- ordered Hf0.125Ti0.875 in Fm-3m, cubic: r²SCAN volume 18.1 Å³/atom
- SrIn2RuO6 in P21, monoclinic: r²SCAN volume 12.4 Å³/atom
- SrNi5 in P6/mmm, hexagonal: r²SCAN largest atomic moment 0.63 μB, magnetisation 0.36 T, size of the spin polarisation at Fermi level 71 %, lead of parallel spins over the best other order 34 meV per magnetic atom
- GaSn2Sb in Pmm2, orthorhombic: r²SCAN+rVV10 volume 31.6 Å³/atom
- P3N5 in P21/c, (10-1) surface: r²SCAN ionization energy 6.86 eV
- Co2ZrSe3 in C2/m, monoclinic: r²SCAN+rVV10 (remark: the magnetic order is undecided) net magnetic moment 0.46 μB/atom
- LiTlBr4(10-3) in P21/c, monoclinic: r²SCAN+rVV10 surface energy 0.17 J/m2
- Sc2Te2S in Ibca, orthorhombic: r²SCAN+rVV10 volume 27.4 Å³/atom
- Sr5V6O18 in C2/m, monoclinic: r²SCAN formation energy -2.94 eV/atom
- Ba2Sc2Te5 in Cmcm: r²SCAN density 5.24 g/cm³, energy above competing phases 93 meV/atom, cohesive energy 4.28 eV/atom
- MnTiO3F in Cc, monoclinic: r²SCAN+U lead of the best altermagnetic order over the best other -11.4 meV per magnetic atom
- Fe2Ni2PdAs4 in Pmn21, orthorhombic: r²SCAN+rVV10 largest atomic moment 2.17 μB, magnetisation 0.01 T, size of the spin polarisation at Fermi level 1 %, lead of parallel spins over the best other order -99 meV per magnetic atom